- WMn₂O₇ (P3): r2SCAN+U+rVV10 (remark: the magnetic order is undecided) largest local moment 2.56 μB, saturation magnetization 0.00 T, E(lowest non-FM order) − E(FM) -16 meV per magnetic atom
- W6Co7 (R-3m): DFT (r2SCAN) (remark: the magnetic order is undecided) largest local moment 1.87 μB, saturation magnetization 0.42 T, absolute spin polarisation at the Fermi level 10 %, E(lowest non-FM order) − E(FM) -7 meV per magnetic atom
- MoRuScO₆ (P4̄2₁m): DFT (r2SCAN) (remark: the magnetic order is undecided) largest local moment 1.00 μB, saturation magnetization 0.05 T, absolute spin polarisation at the Fermi level 30 %
- W₂Ac₂O₇ (I4₁/a): r2SCAN+U largest local moment 1.02 μB, saturation magnetization 0.29 T, E(lowest non-FM order) − E(FM) 15 meV per magnetic atom
- Cu2Au4O3 (Pm): DFT (r2SCAN) (remark: the magnetic order is undecided) largest local moment 0.97 μB, saturation magnetization 0.17 T, absolute spin polarisation at the Fermi level 3 %
- Mo₆VMg₃Li₂N₁₂ (P3̄1m): DFT (r2SCAN) (remark: the magnetic order is undecided) largest local moment 0.93 μB, saturation magnetization 0.05 T, absolute spin polarisation at the Fermi level 79 %, E(lowest non-FM order) − E(FM) 0.0 meV per magnetic atom
- ZrFeO₄ (I4₁/a): r2SCAN+U largest local moment 3.29 μB, saturation magnetization 0.00 T, E(lowest non-FM order) − E(FM) -11 meV per magnetic atom
- Ru₂Cr₂O₁₁ (R3̄m): r2SCAN+U+rVV10 largest local moment 0.87 μB, saturation magnetization 0.00 T, E(lowest non-FM order) − E(FM) -115.7 meV per magnetic atom
- CuFeSc2O5 (P-6m2): r2SCAN+U+rVV10 largest local moment 3.78 μB, saturation magnetization 0.00 T, E(lowest non-FM order) − E(FM) -242 meV per magnetic atom
- Ti2Zn3Sn (I4/mmm): DFT (r2SCAN) largest local moment 0.71 μB, saturation magnetization 0.00 T, absolute spin polarisation at the Fermi level 0.00 %, E(lowest non-FM order) − E(FM) -6 meV per magnetic atom
- Y₇Ge (P6₃/mmc): DFT (r2SCAN) (remark: the magnetic order is undecided) largest local moment 0.37 μB, saturation magnetization 0.06 T, absolute spin polarisation at the Fermi level 0.00 %, E(lowest non-FM order) − E(FM) -1 meV per magnetic atom
- Mn₂RaN₂ (P3̄m1): DFT (r2SCAN) largest local moment 3.40 μB, saturation magnetization 0.00 T, absolute spin polarisation at the Fermi level 0.00 %, E(lowest non-FM order) − E(FM) -481 meV per magnetic atom